Computed values

amorphous HfO2 with 6.7 OH per nm², HfCl4 adsorbed on a full inhibitor layer of butylphosphonic acid (bound by BuPO3H2 + OH* → PC4H10O3* + H2O; 3.3 per nm²), less one molecule per cell,, 1.19 nm² cell | transition-state theory on HSE06-D3(BJ)//r²SCAN+rVV10 (remark: not checked against measurements; one patch of a glass that a learned potential made; with estimated vibrations) | k_B T² d ln k_des/dT for molecular desorption at 250 °C 1.95 eV | log10 of the rate coefficient for molecular desorption in s⁻¹ at 150 °C -5.0 | log10 of the rate coefficient for molecular desorption in s⁻¹ at 250 °C -0.6 | log10 of the rate coefficient for molecular desorption in s⁻¹ at 350 °C 2.4
amorphous Al2O3 with 7.2 OH per nm², WCl5 adsorbed on a full inhibitor layer of acetylacetone (enol) (bound by Hacac + OH* → C5H7O2* + H2O; 3.6 per nm²), 1.11 nm² cell | transition-state theory on r²SCAN+rVV10 (remark: not checked against measurements; one patch of a glass that a learned potential made; the slab has a lower form; with estimated vibrations) | k_B T² d ln k_des/dT for molecular desorption at 400 °C 0.53 eV | log10(A_des / s⁻¹) for molecular desorption at 400 °C 16.7 | log10 of the rate coefficient for molecular desorption in s⁻¹ at 250 °C 11.6 | log10 of the rate coefficient for molecular desorption in s⁻¹ at 400 °C 12.7
amorphous SiO₂ with 4.1 OH/nm², pentanenitrile adsorbed, surface cell area 1.45 nm² | transition-state theory on r²SCAN+rVV10 (remark: not checked against measurements; one patch of a glass that a learned potential made; the slab has a lower form) | k_B T² d ln k_des/dT for molecular desorption at 250 °C 1.14 eV | log10(A_des / s⁻¹) for molecular desorption at 250 °C 18.2 | log10 of the rate coefficient for molecular desorption in s⁻¹ at 150 °C 4.6 | log10 of the rate coefficient for molecular desorption in s⁻¹ at 250 °C 7.2 | log10 of the rate coefficient for molecular desorption in s⁻¹ at 350 °C 9.0 | log10 of the rate coefficient for molecular desorption in s⁻¹ at 450 °C 10.2
bare tungsten(110), MoCl5 adsorbed on a full inhibitor layer of diethyl sulfide (bound by Et2S → C2H5S* + C2H5*; 2.7 per nm²), less one molecule per cell,, surface cell area 1.48 nm² | transition-state theory on optB88-vdW//r²SCAN+rVV10 (remark: not checked against measurements; the inhibitors move aside, over an unknown barrier; with estimated vibrations) | k_B T² d ln k_des/dT for molecular desorption at 400 °C 5.65 eV | log10 of the rate coefficient for molecular desorption in s⁻¹ at 250 °C -36.8 | log10 of the rate coefficient for molecular desorption in s⁻¹ at 400 °C -24.6 | log10 of the rate coefficient for molecular desorption in s⁻¹ at 550 °C -16.9